rev-vdW-DF2 gives the reaction Ni(Me-amd)2* → Ni(Me-amd)* + Me-amd* on Al/Ni-terminated NiAl(110) precovered with 4.9 CN per nm² (1.64 nm² cell, Me-amd: N,N'-dimethylacetamidinate) (remark: the saddle has no imaginary mode on a rigid slab; the barrier may be too low, as DFT didn't follow the whole path) a transition-state Ni–N bond length for the bond being broken of 3.18 Å and a transition-state net Bader charge of the adsorbate of -1.73 e.